First-principles data

Calculations on a Zn atom (bonded to 4 O; 3.23 Å from the defect) at interstitial H (charge -1; as H on metal; nearest metals Ga at 1.7 Å, Zn at 1.7 Å, Zn at 2.8 Å, Ga at 3.1 Å and Zn at 3.2 Å) in amorphous-phase InGaZnO4 with LAK on r2SCAN geometries (remark: such values missed their lab check; a learned potential made the glass; usually not the lowest form at this charge) yield a zinc-67 quadrupolar coupling C_Q of -17.0 MHz.